Calculated properties

compound & symmetry & theory & remark & formation enthalpy [eV atom⁻¹] \\
\hline
Mg$_{3}$BeN$_{2}$O & P4/mmm & SevenNet-0 (machine-learned potential) & - & -1.35 \\
Rb$_{2}$In$_{2}$SiGe$_{3}$O$_{12}$ & P1 & LDA & doubtful: it includes the strain energy of another functional's geometry & -2.20 \\
Sr$_{2}$RhAl & R3m & PBEsol & - & -0.40 \\
ScHfAu4 & P4/mmm & SOGGA & - & -0.75 \\
ZrSnTi$_{2}$Te$_{8}$ & C2/m & r2SCAN+D3(BJ) & - & -0.67 \\
CoPdZn2N & P4/mmm & MACE-MPA-0 (machine-learned potential) & - & 0.03 \\
Sr5Se2S2Te & Cm & r2SCAN+D4 & doubtful: it includes the strain energy of another functional's geometry & -2.34 \\
Mg2Zn5S7 & R3m & SOGGA & - & -0.92 \\
Ba2CdB2O6 & C2/m & HSE06 & - & -2.55 \\
Mg6PtAg & I4/mmm & BLYP & - & -0.36 \\
chalcopyrite beryllium silicon nitride & - & MS-B86bl & - & -1.15 \\
HfNbCSn & P$\bar{6}$m2 & HSE06 & - & -0.68 \\
WTiSn$_{2}$S$_{8}$ & C2/m & r2SCAN+D3(BJ)-ATM & - & -0.78 \\
Ca$_{3}$ZnAg$_{2}$ & P4/mmm & TM & - & -0.15 \\
BeCd$_{4}$S$_{5}$ & I$\bar{4}$ & N12 & doubtful: it includes the strain energy of another functional's geometry & -0.61 \\
ScRhZn4 & F-43m & BLYP & - & -0.60 \\
InMnVBr$_{6}$ & P312 & r²SCAN & - & -1.21 \\
ordered ZnS$_{0.2}$Te$_{0.8}$ & Imm2 & PBEsol+D3 & doubtful: it includes the strain energy of another functional's geometry & -0.28 \\
K2RuZnC6N6 & Fm-3m & r²SCAN & - & -0.23 \\
TiTaGe & Pmmn & PBEsol & - & -0.50 \\
MgHgSn2As4 & I-4 & r2SCAN+rVV10 & - & -0.21 \\
RbSc$_{2}$Cl$_{7}$ & Cmmm & PET-MAD-S 1.6 (machine-learned potential) & - & -2.36 \\
Hg2ZnCd3Se6 & P1 & LDA & doubtful: it includes the strain energy of another functional's geometry & -0.43 \\
ScCu$_{3}$Al$_{2}$O$_{6}$ & P$\bar{3}$m1 & rev-vdW-DF2 & doubtful: it includes the strain energy of another functional's geometry & -2.31 \\
CuIn4AlTe8 & P-42m & LDA & - & -0.27 \\
monoclinic InGaAl4N3P3 & No. 8 & TPSS & doubtful: it includes the strain energy of another functional's geometry & -0.61 \\
NiRh2 & I4/mmm & HSE06 & - & 0.11 \\
Ti$_{2}$V$_{2}$CN$_{3}$ & Imm2 & r²SCAN & - & -1.38 \\
K$_{2}$NaLiSe$_{2}$ & P$\bar{4}$m2 & LDA & - & -1.18 \\
AgAlSiO$_{4}$ & I$\bar{4}$ & LDA & - & -2.60 \\
PbBe$_{7}$S$_{5}$Se$_{3}$ & P3m1 & r2SCAN+SOC & - & -0.94 \\
Ta$_{3}$Pt$_{4}$Cu & Pmmm & r²SCAN & - & -0.53 \\